{"formula": "Sn2PbCd3Se4Te2", "sg": "C2, no. 5", "xc": "PET-OMat-S (machine-learned potential)", "highest zone-centre vibration of the computed cell [cm⁻¹]": 139.8}